RPBE ΔSCF on r2SCAN+rVV10 geometries gives a C atom (in C6H5S; bonded to H and 2 C, and to Ru of the surface; C-C 1.41 to 1.44 Å, C-surface Ru 2.36 Å) of reacted PhSH (split into C6H5S (on O and Ru) and H (on Ru)) on 0.25 ML O(hcp)/Ru(0001)-(2×2) (adsorbate coverage of 0.99 per nm²) (remark: not checked against measurements; other products may be lower) a core-level C 1s binding-energy shift (relative to C bonded to H and 2 C in gaseous PhSH, 1.39 and 1.40 Å from its heavy neighbours, after adding the adsorbate-free surface's work function) of -0.78 eV. PBEsol ΔSCF on r2SCAN+rVV10 geometries predicts that a C atom (in C6H18HfN3; bonded to 3 H and N; one of 6 alike) of the adsorbed product of the step O-H* + Hf(NMe2)4 → O-Hf(NMe2)3* + HNMe2 on hydroxylated wurtzite ZnO(0001) (5.6 bridging OH/nm²) (adsorbate coverage of 0.92 per nm²) (remark: not checked against measurements; the slab has an unscreened polarization field; the product may have lower forms) has a ΔE_B(C 1s) vs. C bonded to 3 H and 1 N in Hf(NMe2)4(g) of -1.89 eV. RPBE ΔSCF on r2SCAN+rVV10 geometries gives a C atom (bonded to 3 H and N; C-N 1.46 Å) of intact adsorbed SiMe3(NMe2) on (2×2)-O_fcc/Ir(111) at θ_O = 0.25 (adsorbate coverage of 0.98 per nm²) (remark: not checked against measurements; at best metastable, as a reacted form is lower) a C 1s core-electron binding energy shift (ΔCEBE) from C with 3 H and one N as bonded neighbours in an isolated DMATMS molecule, adsorbate-free work function added of -0.25 eV. PBEsol ΔSCF on r2SCAN+rVV10 geometries gives a C atom (in C4H12HfN2; bonded to 3 H and N; one of 4 alike) of the adsorbed product of the step O-H* + O-Hf(NMe2)3* → (O)2Hf(NMe2)2* + HNMe2 (earlier: Hf(NMe2)4 binds at O-H and loses NMe2 as HNMe2) on hydroxylated m-HfO2(-111) with terminal and bridging OH coverages of 2.3 and 2.3 nm⁻² (adsorbate coverage of 0.76 per nm²) (remark: not checked against measurements; the product may have lower forms) a ΔE_B(C 1s) vs. C bonded to 3 H and 1 N in Hf(NMe2)4(g) of -0.54 eV. r2SCAN ΔSCF on r2SCAN+rVV10 geometries gives a C atom (bonded to 3 H and C; C-C 1.51 Å) of intact adsorbed GaEt3 on p(2×2) asymmetric-dimer reconstruction of clean Si(100) (adsorbate coverage of 0.85 per nm²) (remark: not checked against measurements; at best metastable, as a reacted form is lower) a C 1s binding energy shift relative to C bonded to 3 H and C in gas-phase GaEt3 of -1.04 eV, an initial-state part of the C 1s shift (relative to C bonded to 3 H and C in gaseous GaEt3) of 1.28 eV and a final-state (screening) part of the C 1s shift (relative to C bonded to 3 H and C in gaseous GaEt3) of -2.32 eV. RPBE ΔSCF on r2SCAN+rVV10 geometries gives a C atom (in C10H9Ru; bonded to 2 C and Ru, and to 3 Co of the surface) of reacted RuCp2 (split into C10H9Ru (on Co) and H (on Co)) on clean Co(0001) surface (adsorbate coverage of 1.19 per nm²) (remark: not checked against measurements; other products may be lower) a C 1s core-level shift relative to C bonded to H, 2 C and Ru in gas-phase RuCp2 (adsorbate-free surface's work function added) of -0.91 eV. PBEsol ΔSCF on r2SCAN+rVV10 geometries gives a C atom (in C4H12NSi; bonded to 3 H and N; one of 2 alike) of the adsorbed product of the step O-H* + SiMe2(NMe2)2 → O-SiMe2(NMe2)* + HNMe2 on amorphous SiO2 with 4.1 OH per nm² (coverage 0.69 per nm²) (remark: not checked against measurements; one small patch, and a learned potential made the glass; the surface is metastable, as it has a lower form; the product may have lower forms) a C 1s photoemission peak shift on the binding-energy scale, taking C coordinated to 3 H and one N in vapor-phase SiMe2(NMe2)2 as zero of 0.19 eV. HSE06 ΔSCF on r2SCAN+rVV10 geometries gives a C atom (in C12H31N4W; bonded to 3 H and N; 0.9 Å above the adsorbate-free surface's top heavy atom) of reacted W(NtBu)2(NMe2)2 (turned into C12H31N4W (with H from the slab, on O)) on amorphous Al2O3 with 7.2 OH groups/nm² (adsorbate coverage of 0.45 per nm²) (remark: not checked against measurements; one small patch, and a learned potential made the glass; the surface is metastable, as it has a lower form; other products may be lower) a core-level C 1s binding-energy shift (relative to C bonded to 3 H and N in gaseous W(NtBu)2(NMe2)2) of 0.70 eV. PBEsol ΔSCF on r2SCAN geometries predicts that O in an interstitial position (O_{i}) in carbon (C) in Fd-3m (charge 0, atom: C with 4 C at 1.46 to 1.55 Å, 3.2 Å from the defect) (remark: such values missed their lab check) has a C 1s XPS chemical shift relative to the defect-free host of -0.25 eV. PBEsol ΔSCF on r2SCAN+rVV10 geometries predicts that a C atom (bonded to 2 C and F, and to Si of the surface) of intact adsorbed hexafluorobutadiene on clean C54-TiSi2(001) (adsorbate coverage of 0.64 per nm²) (remark: not checked against measurements; the thin slab distorts; the surface is metastable, as it has a lower form; at best metastable, as a reacted form is lower) has a core-level C 1s binding-energy shift (relative to C bonded to 2 C and F in gaseous C4F6, after adding the adsorbate-free surface's work function) of -4.17 eV. r2SCAN ΔSCF on r2SCAN+rVV10 geometries gives a C atom (bonded to 3 H and C; one of 2 alike) of intact adsorbed tricarbonyl(2,3-dimethylbutadiene)ruthenium on clean Mo(110) surface (adsorbate coverage of 0.89 per nm²) (remark: not checked against measurements; at best metastable, as a reacted form is lower; a charge-transfer final state, so the main line may lie higher) a core-level C 1s binding-energy shift (relative to C bonded to 3 H and C in gaseous Ru(dmbd)(CO)3, after adding the adsorbate-free surface's work function) of -1.21 eV and a final-state (screening) part of the C 1s shift (relative to C bonded to 3 H and C in gaseous Ru(dmbd)(CO)3, after adding the adsorbate-free surface's work function) of -1.50 eV. PBEsol ΔSCF on r2SCAN+rVV10 geometries predicts that a C atom (bonded to 3 H and C; one of 2 alike) of intact adsorbed ZnEt2 on clean (100)-oriented MgO surface (adsorbate coverage of 0.71 per nm²) (remark: not checked against measurements) has a core-level C 1s binding-energy shift (relative to C bonded to 3 H and C in gaseous ZnEt2) of -1.36 eV.